Cu-segregated W(001)/TiN(001) coincidence interface (optimal segregation site, A = 0.80 nm² per solute, coincidence lattice of 8:9 surface meshes, azimuthal rotation 45°, TiN strained by -0.2% and -0.2%) was studied in DFT (r2SCAN) (remark: an idealized interface, with no sites tried inside the TiN), where its shortest Cu-Ti distance from the solute equals 2.46 Å, its shortest Cu-W distance from the solute equals 2.54 Å, its shortest Cu-N distance from the solute equals 3.15 Å, its Bader charge of the Cu solute equals -0.60 e and its Voronoi volume of the Cu solute equals 15.2 Å³.